We ran r2SCAN with HSE06 band edges on a N monovacancy (V_N) in Sr2PO3N (Pnma) and found that its E(2+/1+) - E_VBM is 0.43 eV, its E_CBM - E(2+/1+) is 4.82 eV, its E(1+/0) - E_VBM is 4.09 eV and its E_CBM - E(1+/0) is 1.16 eV.
When a Hf monovacancy (V_Hf) in HfS3 (P21/m) (under the most favorable growth conditions for the defect) is calculated with r2SCAN+rVV10 with HSE06 band edges, the defect formation energy with EF halfway between the VBM and CBM is 2.90 eV.
We ran r2SCAN on the (110) surface of CoNi3Si8 (Pm-3m) (ending in CoNiSi4 over Ni2Si4) and found that its E_vac − EF is 4.90 eV.
We ran r2SCAN+rVV10 with HSE06 band edges on a Sc monovacancy (V_Sc) in ScSb3Te6 (R-3m) and found that its zero-phonon energy for hole capture at a centre of charge 0 is 0.64 eV, its dFC (hole capture, initial charge state 0) is 0.26 eV, its mean phonon energy ħω for hole capture at q = 0 is 10 meV, its S (Huang–Rhys, lower bound) for h⁺ capture at q = 0 is 24.5, its classical activation barrier to radiationless hole capture at a centre of charge 0 is 0.15 eV and its vertical emission energy for radiative hole capture by the 0 state is 0.39 eV.
We ran r2SCAN with HSE06 band edges on an O monovacancy (V_O) in Hf4CaSr3O12 (Pm) (Wyckoff site 1b, x = 0.07, y = 0.5, z = 0.51, growth conditions minimizing the defect formation energy) (remark: further charges may be stable) and found that its defect formation energy with EF halfway between the VBM and CBM is -0.96 eV.
We ran r2SCAN+rVV10 on the Au2BaSbAs (010) surface (P21/m) (Au2BaSbAs termination above Au2BaSbAs) and found that its surface formation energy is 0.78 J/m².
We ran r2SCAN on the BeCsAsO4 (010) surface (Pna21) (O termination above Cs, O and Be, from the bulk band edges) and found that its electron affinity is 0.91 eV.
We ran r2SCAN+rVV10 with HSE06 band edges on a Ni-on-Mg substitution (Ni_Mg) in Mg2BaSb2 (P-3m1) and found that its E(1+/0) - E_VBM is 0.05 eV, its E_CBM - E(1+/0) is 1.31 eV, its E(0/1-) - E_VBM is 0.81 eV and its E_CBM - E(0/1-) is 0.55 eV.
We ran r2SCAN+rVV10 with HSE06 band edges on a native F interstitial (F_i) in SnPF7 (P1) and found that its spectral width of the emission at room temperature (e⁻ capture, initial q = 0) is 0.86 eV.
We ran r2SCAN on the (0001) surface of C14 TiCr2 (P63/mmc) (ending in half a plane of Cr over Ti) and found that its direction-averaged surface stress (tensile positive) is 3.4 N/m.
When a N-on-O substitution (N_O) in Zn2MgO3 (Imm2) (4d position, fractional coordinates 0, 0.17, 0.75, optimal growth conditions for forming this defect) is calculated with r2SCAN with HSE06 band edges, the formation energy in the +1 charge state with the Fermi level at the valence band maximum is 1.80 eV, the formation energy in the 0 charge state with the Fermi level at the valence band maximum is 2.59 eV and the formation energy in the -1 charge state with the Fermi level at the valence band maximum is 4.73 eV.
When the In2Te2S (130) surface (Imm2) (In termination above Te) is calculated with r2SCAN+rVV10, the In surface-atom displacement along the outward normal, referenced to the slab center is -1.98 Å.